Simulation summary

Formula	System	Method	Remark	Result
a Ga vacancy near the interface of amorphous Al2O3 on amorphous InGaZnO4	0.4 Å into the amorphous InGaZnO4 from interface 1	r²SCAN	one site in one model; one charge is only metastable; the glass itself may hold the carrier; includes a wider rearrangement of the stack; the same calculation in HSE06 missed its lab check	Fermi level above the amorphous InGaZnO₄ VBM at which charge states +2 and +1 have equal formation energy -0.39 eV
V_O near the a-SiO₂/a-InGaZnO₄ interface, model 2	d = 5.7 Å from interface 1 into a-SiO₂, local coordination 2 × Si	r²SCAN	one site in one model; the same calculation in HSE06 missed its lab check	Fermi level above the amorphous InGaZnO₄ VBM at which charge states +2 and 0 have equal formation energy 0.78 eV